Simulation summary

Formula, Symmetry, Method, Cell volume per atom [Å^3/atom]
La2Os, Pnma, r2SCAN meta-GGA, 27.7
MoBrCl3, C2/m, r²SCAN+D4, 24.7